crystal & system & theory & remark & electron-impact TICS at 100 eV [Å²] & electron-impact TICS at 200 eV [Å²] & electron-impact TICS at 500 eV [Å²] & electron-impact TICS at 1000 eV [Å²] \\
\hline
gaseous AsF4 & name: arsenic tetrafluoride & binary-encounter-Bethe (BEB) theory on G0W0 levels//ωB97X-D3(BJ) & not checked against measurements & 7.49 & 6.88 & 4.55 & 2.89 \\
gaseous SbCl2(OSiMe3) & name: dichloro(trimethylsiloxo)antimony & binary-encounter-Bethe (BEB) theory on G0W0 levels//ωB97X-D3(BJ) & not checked against measurements & 24.5 & 18.9 & 10.9 & 6.52 \\
gaseous GaF2I & name: difluoroiodogallium & binary-encounter-Bethe (BEB) theory on G0W0 levels//ωB97X-D3(BJ) & not checked against measurements & 9.46 & 8.00 & 5.11 & 3.25 \\
gaseous RhCl2 & name: rhodium dichloride & binary-encounter-Bethe (BEB) theory on G0W0 levels//ωB97X-D3(BJ) & not checked against measurements & 12.1 & 9.62 & 5.68 & 3.45 \\
gaseous AlCl3(thf) & name: trichloro(tetrahydrofuran)aluminium & binary-encounter-Bethe (BEB) theory on G0W0 levels//ωB97X-D3(BJ) & not checked against measurements & 23.8 & 18.7 & 10.8 & 6.52 \\
gaseous InH2(OH) & name: dihydrido(hydroxo)indium & binary-encounter-Bethe (BEB) theory on G0W0 levels//ωB97X-D3(BJ) & not checked against measurements & 7.17 & 6.07 & 3.81 & 2.39 \\
gaseous AlMe2(NSi2H6) & name: (disilylamido)dimethylaluminium & binary-encounter-Bethe (BEB) theory on G0W0 levels//ωB97X-D3(BJ) & not checked against measurements & 19.3 & 14.6 & 8.26 & 4.93 \\
gaseous OtBu & name: tert-butoxyl radical & binary-encounter-Bethe (BEB) theory on G0W0 levels//ωB97X-D3(BJ) & not checked against measurements & 12.6 & 10.2 & 6.03 & 3.67 \\